Calculated properties

AlHF2* dissociation to AlHF* + F* on the IrAl(110) surface exposing both Al and Ir | rev-vdW-DF2 (remark: the saddle has no imaginary mode on a rigid slab) | transition-state Al–F bond length for the bond being broken: 3.27 Å | total net Bader charge of the adsorbed species in the TS geometry: 0.12 e | ΔE_ZPE‡ for the forward reaction: -0.02 eV
gas-phase reaction SiBr2(CH3)2 → SiBr(CH2)(CH3) + HBr | transition-state theory on ωB97M-V//PBE0-D3(BJ) with Lindemann falloff (remark: this method missed its lab check on main-group rates; the saddle lies below the separated products) | common logarithm of the gas-phase rate coefficient in s⁻¹ at 300 °C, N2 pressure 100 Pa: -15.0
non-crystalline In-Zn oxide of metal composition In:Zn = 1:1, O atom (bonded to 1 In and 3 Zn; 3.08 Å from the defect) at an O vacancy holding one H (charge +1; as H on metal; the missing O was bonded to 3 In and 1 Zn; nearest metals Zn at 1.9 Å, In at 2.2 Å, In at 2.6 Å, In at 2.7 Å and Zn at 2.7 Å) | r2SCAN meta-GGA (remark: not checked against measurements; a learned potential made the glass; without the cell's charged background, about 0.2 eV higher per unit of positive charge; with the core hole its sign may differ) | ΔE_B(O 1s, initial state) with respect to the pristine-film O average: -0.28 eV | initial-state ΔBE(O 1s) vs. the same atom without the defect: -0.03 eV
amorphous SiO2 with 4.1 OH per nm², reaction Ru(tmm)(CO)3 → Ru(tmm)(CO)2* + CO (Ru(tmm)(CO)3 = tricarbonyl(trimethylenemethane)ruthenium) at a full inhibitor layer of trimethoxy(propyl)silane (bound by Si(nPr)(OMe)3 + H* → SiC5H13O2* + CH4O; 2.8 per nm²), less one molecule per cell,, 1.45 nm² cell | rev-vdW-DF2//r²SCAN+rVV10 (remark: not checked against measurements; one patch of a glass that a learned potential made; the slab has a lower form) | reaction energy before product desorption, relative to the separated reactants: 0.83 eV
bare Mo(110) slab, reaction [CHO2]* + MoCl5 → Cl* + [CHO2]MoCl4* at a full inhibitor layer of HCOOH (bound by HCOOH → CHO2* + ½ H2; 7.2 per nm²), cell footprint 1.54 nm² | optB88-vdW//r²SCAN+rVV10 (remark: not checked against measurements; from a constrained structure, not a true saddle; the adsorbed precursor is ionized, so this holds only at about one per cell; the constraint may raise the top) | E_a from the adsorbed state: 1.07 eV
hydroxylated anatase TiO2(001) slab with 4.7 terminally bound OH per nm² of surface, C atom (in C2H5S; bonded to 2 H, C and S) of the adsorbed product of the step OH* + EtSH → SEt* + H2O, 0.78 nm⁻² coverage | r²SCAN ΔSCF on r²SCAN+rVV10 geometries (remark: its lab check passed, but had no case like this; the real surface's full reconstruction is left out; the product may have lower forms) | E_B(C 1s) (adsorbate-free surface E_vac = 0, calibrated to one experimental line): 290.37 eV
a-InGaZnO (In:Ga:Zn = 3:1:2), O atom (neighbours Zn at 1.91 Å (which has 4 O), Zn at 1.96 Å (4 O), In at 2.21 Å (6 O), In at 2.37 Å (6 O)), defect-free quenched configuration #2, spectral broadening 1 eV, measured ZnO peak used as the energy calibration standard | r²SCAN with half a core hole (remark: such values missed their lab check; a learned potential made the glass) | oxygen K-edge XAS onset (0.25 Mb cross-section threshold): 531.76 eV | intensity-weighted mean energy of the O K-edge absorption (528–548 eV): 538.46 eV | O K-edge NEXAFS peak position (1st of 3): 533.8 eV | O K-edge absorption peak energy (2nd of 3 peaks): 537.1 eV | O K-edge XAS peak energy E_peak (3rd of 3): 544.5 eV
Σ7 (41-50)[0001] symmetric tilt grain boundary in hcp Zr | r2SCAN meta-GGA (remark: r2SCAN puts another bulk phase lower; a lower structure may exist; may depend on the cell's size; the boundary is a wide layer) | radius of the largest interstitial hole, to the nearest nucleus: 2.23 Å
adsorbed Al(CH3CH(CH2)CH3)2Cl on the Al-terminated (110) surface of γ-TiAl | rev-vdW-DF2 (remark: this method missed its lab check on binding energies; some starts fell apart, so it may be short-lived) | harmonic Gibbs free energy of adsorption at 10 Pa and 200 °C: -0.06 eV | harmonic Gibbs free energy of adsorption at 10 Pa and 300 °C: 0.24 eV | harmonic Gibbs free energy of adsorption at 10 Pa and 400 °C: 0.54 eV
amorphous InGaZnO4, O atom (neighbours Zn at 1.96 Å (which has 3 O), In at 2.02 Å (5 O), In at 2.18 Å (6 O); 3.08 Å from the defect) at an O vacancy holding one H (charge +1; as H on metal; the missing O was bonded to 1 In and 3 Zn; nearest metals Zn at 1.9 Å, Zn at 2.0 Å, In at 2.0 Å, Zn at 2.8 Å and Zn at 3.3 Å) | LAK on r²SCAN geometries (remark: such values missed their lab check; a learned potential made the glass; includes a lasting rearrangement of the glass) | electric quadrupole coupling constant C_Q of the O-17 nucleus: 3.05 MHz | asymmetry η_Q of the quadrupole coupling tensor: 0.69
originally adsorbate-free Si(111) in the (2×2) adatom/rest-atom reconstruction, with 7.8 H nm⁻² added by adsorption, reaction H(g) → H(surface), simulation cell with a 1.53 nm² cross-section parallel to the surface | rev-vdW-DF2//r²SCAN+rVV10 (remark: r2SCAN+rVV10 missed its lab check on metals; a rebuilt layer, which a real surface needn't reach) | average reaction energy from zero to this coverage: -3.25 eV
amorphous Si3N4 with 4.3 NH2 and 4.3 NH per nm², MoO2Cl2 adsorbed on a full inhibitor layer of butyltrihydroxysilane (bound by Si(nBu)(OH)3 + NH2* → SiC4H11O3* + NH3; 3.4 per nm²), 1.16 nm² cell | transition-state theory on r²SCAN+rVV10 (remark: not checked against measurements; one patch of a glass that a learned potential made; the slab has a lower form; with estimated vibrations) | log10(k_des/s⁻¹) for molecular desorption at 250 °C: 12.3
gas-phase dissociative ionization e⁻ + W(vinyl)Cl5 → WCl5 + C2H3⁺ + 2 e⁻ | PBE0-D3(BJ)//ωB97X-D3(BJ) (remark: not checked against measurements) | thermochemical threshold E_th(0 K): 10.11 eV
In-substituted SiGe (F-43m, 3.12% In occupancy on the Ge site, 7.3×10²⁰ cm⁻³), chemically ordered alloy, periodic neutral impurities, r2SCAN lattice of the undoped host, spin-orbit coupling neglected | LAK on r²SCAN geometries (remark: not checked against measurements) | rigid-band Fermi energy measured downward from the valence band edge of the dopant-free host at matched hole density: 0.289 eV | DOS at the Fermi level in the rigid-band approximation (undoped host, same hole density): 4.1e+21 per eV per cm³
removal of one neutral chlorine atom from gaseous PtCl4⁻ to leave PtCl3⁻ | ωB97M-V//ωB97X-D3(BJ) (remark: not checked against measurements) | energy change on dissociation at 0 K: 2.74 eV
aqueous [TiF2(OH)2(H2O)2], distorted octahedral, singlet | B3LYP-D4/C-PCM with no outer waters | length of the Ti–F bond: 1.858 Å | Ti–OH bond length: 1.815 Å | min. Ti–water bond length: 2.276 Å | d_max(Ti–OH2): 2.283 Å